Calculated properties

YZnPb (space group Imma)
functional: revPBE
electronic density of states near the Fermi level (within about 0.2 eV): 0.719 states/eV per atom

Ag1 Co1 Ge2 La1 (space group #119), lattice parameters set to LaCuCoGe$_2$ values
functional: DFT (PBEsol)
electronic density of states near the Fermi level (within about 0.2 eV): 0.735 states/eV per atom
spin polarisation of the electronic states near the Fermi level: -45.33 %
maximum local spin moment: 0.983 μB